DFT results

TaW in No. 65, ε_[001] = -0.75%, uniaxial
functional: MACE-MPA-0 (machine-learned potential)
energy relative to the unstrained structure: 0.744 meV atom⁻¹
tension-positive uniaxial stress: -1.871 GPa

NaNO2 in No. 44, -3.6% equibiaxial strain in (100), other strain components zero
functional: DFT (PBEsol)
energy relative to the unstrained structure: 11.30 meV atom⁻¹
average of the two in-plane principal stresses (tension taken as positive): -3.587 GPa